DFT results

With PBE, we obtain for a sheet of yttrium(III) chloride (-0.75% biaxial strain in its plane) an ionization potential of 8.37 eV. Calculations on NaYbTe$_2$ (space group R$\bar{3}$m, #166) with PBE (remark: 4f levels left out) yield a harmonic average of the effective mass of holes over crystal directions of 0.307 m₀. Calculations on GeSi$_3$O$_8$ (space group C2, #5) (-1% uniaxial strain along [001]) with PET-OMAD-S (machine-learned potential) yield a V/N of 14.6 Å3/atom. Calculations on MgZn4O5 (space group R3m) with MACE-MPA-0 (machine-learned potential) yield an E$_{form}$ of -1.80 eV/atom. With r2SCAN, we obtain for Ta$_3$Al$_5$ (space group P4/mmm, #123) a V/N of 16.1 Å3/atom. With PBE, we obtain for BaSrOTe (space group P4/mmm) a B$_0$ of 38 GPa. Calculations on orthorhombic tridymite (SiO2) (space group C2221) with r2SCAN (remark: doubtful: it includes the strain energy of another functional's geometry) yield an E$_{form}$ of -3.05 eV/atom. Measurements on SiO2 (quartz, P3121) find a formation enthalpy of -217.5 kcal/mol (298 K). With PBE, we obtain for silver(I) bromide (space group Cmcm, #63) a harmonic average of the effective mass of holes over crystal directions of 0.768 m₀. Experiment gives AgBr (Fm-3m) a hole mass of 0.79 m_e (single crystal, polaron mass; one of two values from band anisotropy, cyclotron resonance). With SevenNet-0 (machine-learned potential), we obtain for KLaHf2O6 (space group P4/mmm) (remark: without LO-TO splitting) a highest optical phonon frequency at Γ of 750 cm-1. Calculations on InGa4AsSb4 (space group R3m) (+1% biaxial strain in the (11-20) plane) with PBE yield an electronic DOS in a window of about ±0.2 eV centered on the Fermi energy of 0.052 states/eV per atom, an E$_{strain}$ of 1.598 meV per atom and an average in-plane normal stress (+ tensile, − compressive) of 0.917 GPa. With MACE-MPA-0 (machine-learned potential), we obtain for a sheet of ZrTiSnSe$_6$ (+1.2% biaxial strain in its plane) an E$_{strain}$ of 2.418 meV per atom and an average in-plane stress (tensile positive) of 0.753 N/m. With PBE, we obtain for CdZn3S2Se2 (space group P3m1) a lowest ω$_{opt}$(Γ) (< 0 if imaginary) of 35.51 cm-1. With GW (G₀W₀@PBE), we obtain for W$_4$S$_5$Se$_3$ (space group Pm, #6) (-0.5% biaxial strain in the (001) plane) a calculated band gap E$_g$ of 1.22 eV. Calculations on MnSnSe$_3$ (space group R3, #146) with HSE06 yield a maximum atom-resolved spin moment of 4.388 Bohr magnetons. With PET-MAD-S 1.6+D3(BJ) (machine-learned potential), we obtain for YScSi2O7 (space group C2) (+5.4% shear strain between [010] and [100]) an E$_{strain}$ of 6.594 meV per atom and a shearing stress (τ) of 3.231 GPa. With PET-MAD-S 1.6 (machine-learned potential), we obtain for TiMo$_2$NbSi$_4$ (space group Pmm2, #25) (remark: without LO-TO splitting) a highest optical phonon frequency at Γ of 413 cm-1. With HSEsol, we obtain for W$_2$Ti$_2$S$_7$Se (space group Pm, #6) a calculated band gap E$_g$ of 0.00 eV. With rev-vdW-DF2, we obtain for MoSbI (space group P$\bar{6}$m2, #187) (on the lattice of MoAsI) an avg. NN distance r$_{NN}$ of 2.724 Å and an average Sb-site bond length (3 nearest neighbors) of 2.700 Å. Calculations on HfSTe (space group P3m1, #156) with rVV10 (remark: doubtful) yield an electronic DOS in a window of about ±0.2 eV centered on the Fermi energy of 0.161 states/eV per atom. Calculations on SnTiO3 (space group Amm2) with PBEsol yield an a of 3.836 Å, a b lattice parameter of 5.601 Å, a c of 5.782 Å, a crystallographic density D$_x$ of 5.737 g/cc, an avg. NN distance r$_{NN}$ of 1.926 Å and a distance from tin to the closest atom in its first coordination shell of 2.194 Å. With r2SCAN+rVV10, we obtain for Ta$_2$Mo$_2$SeTe$_7$ (space group Pm, #6) a crystallographic density D$_x$ of 8.225 g/cc, an avg. NN distance r$_{NN}$ of 2.720 Å, an a of 6.401 Å, a b lattice parameter of 3.513 Å, a c of 13.73 Å and an angle between the a and c axes of the conventional cell of 93.99 degrees. With PBEsol, we obtain for Co3Au3Sn2 (space group Pmm2) (on the lattice of Co3Cu3Sn2) an electronic DOS in a window of about ±0.2 eV centered on the Fermi energy of 0.770 states/eV per atom, a degree of spin polarisation around E$_F$ of -5.06 % and a maximum atom-resolved spin moment of 0.136 Bohr magnetons. With PBE, we obtain for InGa$_4$P$_5$ (space group Imm2, #44) (+1.5% uniaxial strain along [100]) an a of 4.010 Å, a b lattice parameter of 19.78 Å, a c of 5.560 Å, a crystallographic density D$_x$ of 4.130 g/cc, an avg. NN distance r$_{NN}$ of 2.401 Å and a distance from phosphorus to the closest atom in its first coordination shell of 2.382 Å. Calculations on rh-indium sesquioxide (+3% uniaxial strain along [0001], other dimensions held) with PBEsol yield a σ$_{uniaxial}$ (tensile > 0) of 6.147 GPa.